DFT results

We ran BLYP on LiYF4 in I4_1/a (remark: the highest polar mode's) and found that its transverse optical phonon frequency at the Γ point is 396 cm-1.
We ran B3LYP on layered LiCoO2 in R-3m (remark: the highest polar mode's) and found that its transverse optical phonon frequency at the Γ point is 610 cm-1.
When WOCl4 in I4 is calculated with r2SCAN+rVV10 (remark: the highest polar mode's), the transverse optical phonon frequency at the Γ point is 834 cm-1.
When rock-salt InTe is calculated with PET-MAD, harmonic, on a structure that the potential relaxed and DFT didn't, the transverse optical phonon frequency at the Γ point is 80.5 cm-1.
When trigonal Li2ZrF6 is calculated with HSE06 hybrid DFT (remark: the highest polar mode's), the transverse optical phonon frequency at the Γ point is 491 cm-1.
When LiV3O8 in P21/m is calculated with GGA-PBEsol (remark: the highest polar mode's), the transverse optical phonon frequency at the Γ point is 1027 cm-1.
When CuAs2O4 in P4_2/mbc is calculated with HSEsol (remark: the highest polar mode's), the transverse optical phonon frequency at the Γ point is 788 cm-1.
We ran r2SCAN meta-GGA on anatase TiO2 (remark: the highest polar mode's) and found that its transverse optical phonon frequency at the Γ point is 422 cm-1.
Experimentally, PbTe (Fm-3m) has a zone-centre TO phonon of 32 cm⁻¹. We ran RPBE on rock-salt PbTe in Fm-3m (remark: negative for an imaginary frequency, though too near zero to be told from a real one) and found that its transverse optical phonon frequency at the Γ point is -18.6 cm-1.
When LiF (Fm-3m) is measured, the zone-centre TO phonon is 307 cm⁻¹ (cubic). When LiF in Fm-3m is calculated with B3LYP, the transverse optical phonon frequency at the Γ point is 270 cm-1.
When 1T-ZrS2 in P-3m1 is calculated with HSE06 hybrid DFT (remark: the highest polar mode's), the transverse optical phonon frequency at the Γ point is 341 cm-1.
We ran BLYP on Rb2ZrF6 in P-3m1 (remark: the highest polar mode's) and found that its transverse optical phonon frequency at the Γ point is 468 cm-1.